Simulation summary

TASK run on gallium dangling bond back-bonded to three nitrogen atoms near the interface of Si3N4 with the (1-100) surface of GaN, in the GaN, 0.6 Å away from interface 1 (remark: one site in one model; shallow levels aren't counted) finished: thermodynamically stable charge state for EF at the GaN valence band maximum = 1 e, charge state with the lowest formation energy for EF at the CBM of GaN = 0.00 e
HSE run on H-decorated V_N near the interface between Al2SiO5 and GaN(0001), 1.5 Å from the Al2SiO5/Ga-face GaN(0001) interface (interface 1), on the GaN side (remark: one site in one model; shallow levels aren't counted; the passivant doesn't stay bonded at the defect; includes a wider rearrangement of the stack; its depth differs with its charge) finished: thermodynamically stable charge state for EF at the GaN valence band maximum = 4 e, charge state with the lowest formation energy for EF at the CBM of GaN = 0.00 e
TASK run on an N vacancy near the interface of SiO2 on the polar faces of GaN, 0.7 Å into the GaN from interface 2, the N face, (000-1), of GaN against SiO2, at a site bonded to 3 Ga + 1 Si (remark: one site in one model; shallow levels aren't counted; the defect moves or rebonds away from this site; includes a wider rearrangement of the stack) finished: thermodynamically stable charge state for EF at the GaN valence band maximum = 3 e, charge state with the lowest formation energy for EF at the CBM of GaN = 1 e